DFT results

PET-OMAD-S (machine-learned potential) run on tetragonal Pd1 Pt3 in I4/mmm, no. 139, (001) biaxial strain, ε = +3% finished: minimum optical phonon frequency ω_min at the Γ point (imaginary modes negative) = 116.8 cm-1
optPBE-vdW run on tetragonal Co2 Cu1 Hf1 in P4/mmm, no. 123 finished: atomic volume = 13.2 Å³ per atom